DFT results

According to r²SCAN with semicore states, a Zn atom (bonded to 4 O at 1.91 to 2.02 Å) (the higher in coupling of 2 such) in low-density amorphous InGaZnO4 (5.24 g/cm³) (quenched, defect-free, sample ID 7) (remark: such values missed their lab check; a learned potential made the glass) has a ⁶⁷Zn quadrupolar coupling constant C_Q of 15.8 MHz.